{"formula": "cyclo[C(C)CCHCHCH] adsorbed on Ir(211)", "xc": "rev-vdW-DF2", "shortest bond from adsorbate C to surface Ir [Å]": 1.97, "longest C-C bond length within the adsorbate [Å]": 1.47, "C-H bond length within the adsorbate [Å]": 1.09}